First-principles data

NaTlRuBr6 (C2) by r2SCAN+rVV10 -> calculated smallest valence-to-conduction band separation at the same k-point 0.48 eV, bandgap calculated with spin–orbit coupling (SOC) 0.29 eV
rhombohedral BaIrNiSr (R3m, no. 160) by r2SCAN+rVV10 -> shear modulus 9.6 GPa, tensile modulus 25.8 GPa, Poisson's ratio 0.34, density 6.27 g/cm³, modulus of hydrostatic compression 20.2 GPa, elastic anisotropy index Aᵁ 21
monoclinic AuGaSe2 (Cc, no. 9) by r2SCAN+rVV10 shifted to the HSE06 gap -> index of refraction at 589 nm for light polarized 30° from the c-axis 3.11, index of refraction for b-polarized light (589 nm) 3.22, refractive index at 589 nm in a direction 12° from the a axis 3.28
trigonal Ba3MnO9Pu2 (P-3m1, no. 164) by r2SCAN+U shifted to the HSE06 gap -> refractive index at 589 nm (E ⊥ c) 2.99, index of refraction along c at a wavelength of 589 nm 3.08
trigonal AcO6TlU (P-31c, no. 163) by r2SCAN shifted to the HSE06 gap -> direct absorption onset at α = 1 μm⁻¹ 3.69 eV, calculated optical absorption onset relative to Eg 0.15 eV, direct absorption onset at α = 10 μm⁻¹ 4.42 eV, 589 nm absorption coefficient due to k-conserving transitions 0.00 per μm, theoretical maximum power conversion efficiency of a 0.5 μm thick solar cell from direct absorption 0.5 %
trigonal HgI6U2 (P-31m, no. 162) by r2SCAN+rVV10 -> saturation magnetic polarisation Js 0.16 T
Ba2Pt3AuSn4 (P-4m2) by DFT-r2SCAN -> plasma energy ħω_p 4.20 eV, root-mean-square Fermi velocity 5.85 ×10⁵ m/s, product of resistivity and mean free path 17.4 ×10⁻¹⁶ Ω m², minimum plasma energy ħω_p 3.14 eV, plasma frequency along the direction where it is highest 4.64 eV, product of resistivity and electron mean free path along the most favourable axis 13.7 ×10⁻¹⁶ Ω m²
Au6Ga2Sn (C2/m) by DFT-r2SCAN -> main component Vzz of the EFG tensor at Ga 4.61 ×10²¹ V/m², η of the EFG at Ga 0.31, Ga quadrupolar coupling magnitude 19.0 MHz, Ga NQR frequency ν_NQR (highest line) 9.67 MHz, main component Vzz of the EFG tensor at Sn 19.5 ×10²¹ V/m², η of the EFG at Sn 0.21